Mg3ZrPt2 (Pmc21) was studied in optB88-vdW, where its average DOS within approximately ±0.4 eV of the Fermi level equals 0.511 states/eV per atom.